First-principles data

With BEEF-vdW, we obtain for TaMnNiRh₅ in Pmmm, #47 a ΔE_f of -0.34 eV per atom.

With HSE12, we obtain for a neutral Al vacancy in YAu6Al in C2/m (32-atom cell) a near-Fermi-level density of states (DOS, window half-width ≈ 0.4 eV) of 0.264 states/eV per atom.

Calculations on the (10-10) surface of AuIn in P63/mmc (11.2 Å film) with r2SCAN+SOC yield an E_vac − E_F of 4.09 eV.

With HSE03+SOC, we obtain for the (110) TaPt₂ surface in I4/mmm, #139 (thickness t = 9.5 Å) (remark: doubtful: it includes the strain energy of another functional's geometry) an E_surf of 1.99 J/m2.